formula	system	method	remark	result
polar orthorhombic (Pca21) ZrO2 with Ga on 6.25% of the cation sites and compensating vacancies on 1.56% of the O sites	epitaxially strained to the (001) plane of the polar phase at 0% biaxial strain, in its own lowest-energy orientation, single Zr30Ga2O63 SQS	DFT (r2SCAN)	not checked against measurements	shortest cell edge in the pseudocubic setting 5.062 Å; b_pc (a_pc ≤ b_pc ≤ c_pc) 5.091 Å; long-axis lattice parameter of the pseudocubic cell 5.281 Å
the gas-phase dissociation WCl5(NiPr2)⁻ → WCl4(NiPr2) + Cl⁻	-	ωB97M-V//ωB97X-D3(BJ)	not checked against measurements; far from the other functionals	dissociation energy at 0 K 1.98 eV
SnSSe over ZrSe2 (Se, Sn and S planes from the bottom up) under AbC AcB-to-AbC BaC sliding	bottom-up stacking notation, uppercase anions, strained into a commensurate 1×1 cell	optB86b-vdW	not checked against measurements	lattice const. 3.757 Å; change in the electrostatic potential jump, upper minus lower vacuum -137.1 mV; switchable out-of-plane polarization P_2D (half the absolute change in dipole per area) 0.607 pC/m
pristine Cu(100)	C atom (in C2H5; bonded to 2 H and C, and to 2 Cu of the surface) of the adsorbed product of the step ZnEt2 → ZnEt* + Et*, coverage 0.99 × 10¹⁴ cm⁻²	r2SCAN ΔSCF on r2SCAN+rVV10 geometries	its lab check passed, but had no case like this; the product may have lower forms	C 1s BE (vs. E_F, one-point calibration to experiment) 283.40 eV
polar orthorhombic (Pca21) ZrO2 with Mg on 6.25% of the cation sites and compensating vacancies on 3.12% of the O sites	uniform cation-plane-crossing switching path through Pbcm (oxygen crosses), (001) film, ε_biax = +2%, one quasirandom Zr30Mg2O62 cell	DFT (r2SCAN)	the same calculation in r2SCAN+rVV10 missed its lab check; includes an atom's hop to another site; real films switch at far lower fields	homogeneous-switching coercive field from the path's steepest slope, forward 16.1 MV/cm; theoretical intrinsic coercivity from the steepest slope of the polarization-reversal path, backward 15.5 MV/cm
extra O atom at an interstitial site near the amorphous Al2O3/amorphous SiO2 interface	0.9 Å inside a-Al2O3 from interface 2, Al coordination number 4 (q = +2) and 4 (q = -2)	hybrid DFT (HSE06)	one site in one model; the defect moves or rebonds away from this site	total spin magnetisation in charge state -2 0.00 μB; nearest-neighbour distance of the O atom (O–Al), q = -2 1.759 Å; partial charge of the oxygen atom from intrinsic atomic orbitals, charge state -2 -0.90 e
diamond cubic elemental silicon	Cu interstitial, charge-neutral, 1 unpaired spin	HSE06 (partly with r2SCAN force constants) + T-matrix	not checked against measurements; leaves out scattering by the defect's spin or reorientation	lowest resonance frequency of phonon scattering from scattering phase shifts, sharp and broad resonances alike 2.1 THz
α-cristobalite SiO2(101) with 4.9 Q3 silanols (single Si-OH) per nm²	reaction O-SbCl2* + H2O + H2O → O-SbCl(OH)* + HCl + H2O (co-reactant's ligand exchange; following O-H* + SbCl3 → O-SbCl2* + HCl; the grafted Sb is bonded to one O of the surface), 1.63 nm² supercell	transition-state theory on RPBE//r2SCAN+rVV10	r2SCAN+rVV10 missed its lab check on barriers; the products lie above the transition state; the saddle may be that of another motion	log10 k (s⁻¹) for barrier crossing from the adsorbed state, 100 °C 2.5; log10 k (s⁻¹) for barrier crossing from the adsorbed state, 200 °C 4.4; log10 k (s⁻¹) for barrier crossing from the adsorbed state, 300 °C 5.6; log10 k (s⁻¹) for barrier crossing from the adsorbed state, 400 °C 6.5
oxygen-vacancy–hydrogen complex near the interface of amorphous-Al2O3-capped monolayer MoS2	a-Al2O3 side of interface 1, d = 1.5 Å	HSE06+D3(BJ)	one site in one model; includes a wider rearrangement of the stack; a lower structure may be missing; the passivant doesn't stay bonded at the defect; an unsure charge correction; its depth differs with its charge; not checked against measurements	passivation energy relative to molecular H2, E_F at mid-gap of single-layer MoS2, negative when exothermic -0.94 eV
V_N carrying 2 extra H atoms near the Al2O3/GaN(0001) heterointerface	1.5 Å from the Al2O3/Ga-face GaN(0001) interface (interface 1), on the GaN side	hybrid DFT (HSE06)	one site in one model; a metastable level; the passivant doesn't stay bonded at the defect; the defect moves or rebonds away from this site; includes a wider rearrangement of the stack; its depth differs with its charge; this method missed its lab check	ε(+3/+2) − E_VBM, GaN 2.75 eV
ZB gallium(III) arsenide	Ga on the As site neighboring C on the As site, charge +1, atom: As with 4 Ga at 2.45 to 2.50 Å, 4.2 Å from the defect	PBEsol ΔSCF on r2SCAN geometries	such values missed their lab check; the ground state's spin is unsure; one k-point can split like atoms by about 0.3 eV; less sure, as charge may have moved towards the hole	As 3d binding energy shift with respect to the pristine bulk 0.23 eV
reaction Al(C2H5)3* → Al(C2H5)2* + C2H5* on Al-terminated RuAl(100) precovered with 2.5 acac per nm²	1.61 nm² cell, acac: acetylacetonate	harmonic transition-state theory on rev-vdW-DF2	this method missed its lab check on clean surfaces' barriers; may be too fast, as any rise to the separated fragments isn't counted	log10 k_f(200 °C) in s⁻¹ 0.8; log10 k_f(300 °C) in s⁻¹ 2.9; log10 k_f(400 °C) in s⁻¹ 4.5; log10 of the reactive sticking coefficient at 300 °C, neglecting site blocking by the layer -8.5